Calculations on BaCaCdSb2 in Cmc21 with HSE06 yield a calculated band gap of 0.80 eV.
With PET-OMat-S (machine-learned potential), we obtain for PdNi2Sn in P4/mmm a bulk modulus of 158 GPa.